DFT results

Task: estimate the r²SCAN ΔSCF on r²SCAN+rVV10 geometries result for a surface O atom (bonded to Hf, and to Hf of the adsorbate; 0.1 Å above the adsorbate-free surface's top heavy atom) beside the adsorbed product of the step O-H* + O-Hf(OH)3* → (O)2Hf(OH)2* + H2O (earlier: HfCl4 binds at O-H and loses Cl as HCl, then H2O replaces the grafted group's Cl with OH, releasing HCl (three times)) on hydroxylated monoclinic HfO2(-111), with 2.3 terminal OH and 2.3 bridging OH per nm² (coverage 0.76 per nm²) (remark: its lab check passed, but had no case like this; the product may have lower forms).
Answer: core-level O 1s binding energy (from the vacuum level of the adsorbate-free surface, calibrated to one measured line) 535.04 eV, core-level O 1s binding-energy shift (relative to the substrate's own line) -0.17 eV, initial-state part of the O 1s shift (relative to the substrate's own line) -0.40 eV and final-state (screening) part of the O 1s shift (relative to the substrate's own line) 0.23 eV

Q: What does r²SCAN-D4/SMD//B3LYP-D4 give for the breaking of the Si-O bond in a cluster model of SiO2, Si(OSiH3)F2-OSiH3, on reaction with HF in the aqueous phase (1 further explicit water, etchant at 1 mol/L, associative path) (remark: this method missed its lab check)?
A: The Gibbs energy of the reactant complex relative to the separated reactants (25 °C) is 19.7 kJ/mol, the Gibbs energy of the first intermediate relative to the separated reactants (adduct, 25 °C) is 40.4 kJ/mol, the Gibbs energy of the second transition state relative to the separated reactants (H transfer, 25 °C) is 44.6 kJ/mol, the Gibbs energy of the second intermediate relative to the separated reactants (adduct, 25 °C) is 28.9 kJ/mol, the Gibbs energy of the third transition state relative to the separated reactants (Si-O breaks, 25 °C) is 34.3 kJ/mol and the Gibbs energy of the product complex relative to the separated reactants (25 °C) is 26.1 kJ/mol.